First-principles data

Crystal  Space group  Method  Result
1T-iron(II) iodide  -  r2SCAN+rVV10  volume 31.1 Å³/atom
ordered ZnS0.5Se0.5  Cm, No. 8  DFT (r2SCAN)  mean distance from the Zn site to its 4 nearest neighbours 2.394 Å